SrAuBi [P63/mmc, No. 194]; optB88-vdW; theoretical electronic band gap 0.00 eV
BaTiO3 [Amm2], +1.12% shear strain between [100] and [001]; HLE17; theoretical electronic band gap 2.43 eV; vs measured: unstrained BaTiO3 (P4mm): band gap 3.25 eV
InAl2GaTeSe3 [Cm, No. 8]; rVV10; theoretical electronic band gap 0.58 eV
Ca2FeO2F2 [I4/mmm, No. 139]; HSE03 (remark: doubtful); theoretical electronic band gap 1.30 eV
SrSbAsO6 [P312, No. 149], constrained to the BaSbAsO6 lattice; mBJ; theoretical electronic band gap 4.92 eV
VAs4 [C2/c, No. 15]; PBEsol+SOC; theoretical electronic band gap 0.00 eV
Ta4CoCuAl4 [Amm2]; DFT (LDA); theoretical electronic band gap 0.00 eV
MoV2N [C2/m]; DFT-PBEsol; theoretical electronic band gap 0.00 eV
Zn3InAlS6 [R3m]; B1WC; theoretical electronic band gap 0.79 eV
NaY2AgSe4 [P2/m, No. 10], external pressure of 4 GPa; DFT-r2SCAN; theoretical electronic band gap 1.77 eV
wurtzite BeO [P63mc, No. 186], under biaxial strain of +1.5% in the (11-20) plane; DFT-HSE06; theoretical electronic band gap 9.21 eV; vs measured: unstrained BeO (wurtzite, P63mc): band gap 10.5 eV (approximate value)
Tl3SO4F [P-43m, No. 215]; DFT-HSE06; theoretical electronic band gap 3.49 eV